DFT results

## low-density amorphous InGaZnO4 (5.24 g/cm³), Zn atom (bonded to 5 O; 3.54 Å from the defect) at interstitial H (charge -1; as H on metal; nearest metals Zn at 1.6 Å, Zn at 1.7 Å, Ga at 2.7 Å, Zn at 3.1 Å and In at 3.1 Å)
LAK on r²SCAN geometries results
remark: such values missed their lab check; a learned potential made the glass; usually not the lowest form at this charge
nuclear quadrupole coupling constant C_Q of ⁶⁷Zn: -21.7 MHz